Computed values

compound; space group; theory; remark; highest zone-center phonon [cm-1]
Ac2Hf3O9; P-3c1, No. 165; DFT-r2SCAN; without LO-TO splitting; 848
Tl4SnS3; P4/ncc; r2SCAN+rVV10; without LO-TO splitting; 283